Computed values

At the r²SCAN level, a regular Ge-Ge bond with added O near the interface of nitrided GeO2 on Ge(001) (1.1 Å into the Ge from interface 2) (remark: one site in one model; its rebonding leaves an atom further out short of a bond; not checked against measurements) shows an energy released on binding a free O atom, with the defect in charge state +2 both before and after of 5.36 eV and an energy released on binding a free O atom, with the defect in charge state +1 both before and after of 5.15 eV.

At the HISS level, interstitial N in monoclinic ZrO2 (space group P21/c) (net spin 0 μB at charge +1 and 1 μB at charge 0, in a metastable form at charge +1) (remark: a lower electronic state was found; one charge is never the lowest (negative U); the host also self-traps holes; such values missed their lab check) shows a classical (Franck-Condon) emission energy for radiative hole capture at charge 0 of 0.64 eV.

At the rev-vdW-DF2 level, an ordered monolayer of the silanetriol C10H7F17O3Si (O-H* + R-Si(OH)3 → O-Si(OH)2R* + H2O, R = 1H,1H,2H,2H-perfluorodecyl) on hydroxylated wurtzite ZnO(0001), with 5.6 bridging OH per nm² (3.7 × 10¹⁴ molecules/cm², 2 per cell) (remark: this kind of calculation missed its lab check; the polar slab has an unscreened field; the silanes aren't cross-linked; protons moved, so the layer isn't quite the equation's product; includes a rearrangement of the surface) shows a height of the monolayer's topmost atom above that of the uncoated surface, excluding hydrogen atoms of 14.9 Å.

According to r²SCAN, an O atom (bonded to 3 In and 1 Zn; 3.15 Å from the defect) at an O vacancy holding one H (charge -1; as H on metal; the missing O was bonded to 3 In and 1 Zn; nearest metals In at 2.0 Å, Zn at 2.2 Å, In at 2.3 Å, In at 2.3 Å and Ga at 3.0 Å) in amorphous In-Ga-Zn oxide (In:Ga:Zn = 3:1:1) (remark: not checked against measurements; a learned potential made the glass; it may ionize in a larger cell; metals trap two of the electrons, and in HSE06 such forms are almost never as stable as charge +1; includes a lasting rearrangement of the glass; without the cell's charged background, about 0.2 eV higher per unit of positive charge; with the core hole its sign may differ) has an initial-state contribution to the O 1s binding energy shift from the average over O atoms in the defect-free film of -0.47 eV and a defect-induced initial-state shift in the O 1s binding energy of the same atom of -0.14 eV.

At the HSE level, a Rh interstitial defect (Rh_i) in alpha-Al2O3 (charge 0, spin 1/2, about C1 symmetry, nucleus: Rh with 5 O at 2.03 to 2.41 Å and 1 Al at 2.16 Å, part of the defect and with the most spin) (remark: transition-metal guests' couplings missed their lab check; the orbital term is left out, and may be large) shows a Fermi contact hyperfine coupling of ¹⁰³Rh of 102 MHz and an anisotropic ¹⁰³Rh hyperfine constant b (A∥ = a + 2b) of 25.3 MHz.

According to binary-encounter-Bethe (BEB) theory on Hartree-Fock orbitals with an ωB97M-V threshold, gaseous CrCp(NH2) (name: amido(cyclopentadienyl)chromium) (remark: not checked against measurements) has a total electron-impact ionization cross section at the peak of 16.7 Å² and an electron energy at the peak of the ionisation cross section of 77 eV.

According to RPBE ΔSCF on r2SCAN+rVV10 geometries, an N atom (in C2H6N; bonded to 2 C, and to Ir of the surface) of the adsorbed product of the step Ti(NMe2)3* → Ti(NMe2)2* + NMe2* (earlier: Ti(NMe2)4 dissociates at its bond to NMe2) on uncovered (111) face of iridium (at a coverage of 0.98/nm²) (remark: not checked against measurements; the product may have lower forms) has a N 1s BE shift vs. N bonded to 2 C and Ti in Ti(NMe2)4(g) (adsorbate-free surface WF added) of 0.03 eV.

According to r2SCAN ΔSCF on r2SCAN+rVV10 geometries, a C atom (in C12H29N3Ta; bonded to N and 3 C) of the adsorbed product of the step O-H* + Ta(NtBu)(NEt2)3 → O-Ta(NtBu)(NEt2)2* + HNEt2 on amorphous InGaZnO4 surface at a coverage of 6.9 OH per nm² (at a coverage of 0.86/nm²) (remark: not checked against measurements; one small patch, and a learned potential made the glass; the surface is metastable, as it has a lower form; the product may have lower forms) has a core-level C 1s binding-energy shift (relative to C bonded to N and 3 C in gaseous Ta(NtBu)(NEt2)3) of -0.50 eV, an initial-state part of the C 1s shift (relative to C bonded to N and 3 C in gaseous Ta(NtBu)(NEt2)3) of 0.22 eV and a final-state (screening) part of the C 1s shift (relative to C bonded to N and 3 C in gaseous Ta(NtBu)(NEt2)3) of -0.72 eV.

At the GGA-PBEsol level, Cl on O's site next to a vacancy of O in ZrSiO4 (space group I41/amd) (in the lowest form on its migration path) (remark: not checked against measurements) shows a lowest eigenvalue of the elastic dipole tensor in charge state +1, with the Fermi level at the VBM (positive for lattice expansion) of -2.9 eV, a middle principal elastic dipole moment at charge +1, Fermi level at VBM (sign convention: positive expands the crystal) of 4.2 eV and a highest principal component of the elastic dipole tensor, P_max (charge state +1, Fermi level at the valence band maximum, positive for expansion of the host) of 19.5 eV.

At the r2SCAN+rVV10 level, a bilayer of GaSe-type Ga2SSe (Se-Ga-Ga-S from the bottom) on SnS2 in AbC BaaB stacking (sites lettered from the bottom, anions in capitals, strained to a common lattice) (remark: not checked against measurements) shows a vacuum-aligned VBM (upper-side vacuum as zero, at 0.25 of the Γ-to-K path) of -6.310 eV, a projected weight of the highest-energy valence band state on layer 1 from the bottom of 6 %, a projected weight of the highest-energy valence band state on layer 2 from the bottom of 94 %, an energy of the conduction band bottom at M with the top-side vacuum level set to zero of -5.409 eV, a projected weight of the lowest-energy conduction band state on layer 1 from the bottom of 99 % and a projected weight of the lowest-energy conduction band state on layer 2 from the bottom of 1 %.

According to HSE06 on r2SCAN geometries, an O atom (bonded to 4 Zn; 3.54 Å from the defect) (the higher in coupling of 2 such) at interstitial H (charge +1; as a hydroxyl; nearest metals Zn at 2.3 Å, Zn at 2.3 Å, Zn at 2.6 Å, Zn at 2.6 Å and Zn at 2.7 Å) in amorphous indium-zinc oxide (1:5 In:Zn) (remark: such values missed their lab check; a learned potential made the glass) has a nuclear quadrupole coupling constant C_Q of ¹⁷O of 2.80 MHz.

According to RPBE//r2SCAN+rVV10, the reaction N-Ta(NtBu)(NEt2)2* + NH2 → N-Ta(NtBu)(NEt2)(NEtCHMe)* + NH3 (hydrogen abstraction by a radical; following N-H* + Ta(NtBu)(NEt2)3 → N-Ta(NtBu)(NEt2)2* + HNEt2; the grafted Ta is bonded to one N of the surface) on θ-TaN(0001), with a full layer of NH in the places of the next N (slab model with a 0.89 nm² lateral cell) (remark: not checked against measurements; its electronic state is in doubt) has an energy of desorption of the gaseous product of -0.06 eV.

According to LC-ωPBE-D3(BJ)/SMD//B3LYP-D4, Mo-O cleavage by aqueous HO2⁻ (O-O bond preserved) in a MoO2(OH)-OMoO2OH cluster representing MoO3 (1 M etchant, 3 more waters treated explicitly, bond from the metal to the incoming group forms first) (remark: this method missed its lab check; the metal has fewer neighbors than in many solids, so may react far more easily than its film; the metal may hold too few waters; ωB97M-V's barriers on metals are below measured ones; forms with a further bridge, which can be much lower, were left out) has a ΔG‡(25 °C, largest rise from reactants or any earlier minimum) of 55.5 kJ/mol and a lg(k/s⁻¹) per bond from Eyring theory at 25 °C and c(etchant) = 1 mol/L of 3.1.

According to HSE, an interstitial O atom close to the interface of a-Al2O3 with bixbyite-type In2O3(001) (2.7 Å into the amorphous Al2O3 from interface 2, bonded to 1 Al + 1 In + 1 O at charge +2, bonded to 3 Al at charge -2) (remark: one site in one model; the defect moves or rebonds away from this site; its depth differs with its charge) has a net magnetic moment (spin only) in charge state -1 of 1 μ_B, a length of the shortest bond formed by the O atom, with Al, charge state -1 of 1.793 Å, an IAO charge on the oxygen atom (q = -1) of -0.70 e and a largest local magnetic moment by Hirshfeld analysis, on O, charge state -1 of 0.48 μ_B.

According to HSE, Ag on the Si site (AgSi) in zinc blende Si0.5Ge0.5 (space group F-43m) (an ordered alloy, charge -1, spin 1, about C3v symmetry, nucleus: Ge with 3 Si at 2.36 to 2.39 Å and 1 Ag at 2.50 Å, 2.5 Å from the atom with the most spin, mean of 3 alike) (remark: the ground state is unsure; the isotropic part lacks core polarization) has an a_iso(⁷³Ge) of -33.6 MHz and a ⁷³Ge axial hyperfine parameter b (defined by A∥ = a + 2b) of -7.19 MHz.

At the HSE level, the Hf-F pair (Hf_In–F_i) in bixbyite In2O3 (charge +1, spin 1/2, on the In site with 6 O at a mean 2.19 Å, about C1 symmetry, nucleus: O with 4 In at 2.13 to 2.23 Å, 2.62 Å from the atom with the most spin) (remark: a lower, rearranged state exists) shows a ¹⁷O hyperfine coupling (Axx + Ayy + Azz)/3 of -11.4 MHz, an electron–nuclear dipolar coupling constant T for ¹⁷O (A∥ = A_iso + 2T) of -12.0 MHz, a ¹⁷O quadrupole coupling constant of -1.14 MHz, a quadrupole asymmetry parameter of 0.86, a spin density integrated over the atom's Voronoi cell of 0.066 electrons and a l = 0 projected spin population in the atom's PAW sphere of 0.002 electrons.